Computed values

At the r2SCAN+rVV10 level, Rb2As3 (Fmmm) shows a magnetization M of 0.0 μ_B/atom.